Within r²SCAN, a Zn atom (bonded to 4 O; 3.66 Å from the defect) at an O vacancy (charge 0; the missing O was bonded to 2 Ga and 1 Zn; nearest metals In at 2.1 Å, Zn at 2.1 Å, Ga at 2.2 Å, Ga at 2.9 Å and In at 3.2 Å) in InGaZnO4 in the amorphous state (remark: such values missed their lab check; a learned potential made the glass) is found to have a ⁶⁷Zn quadrupolar coupling constant C_Q of 19.8 MHz and a quadrupolar asymmetry of 0.86.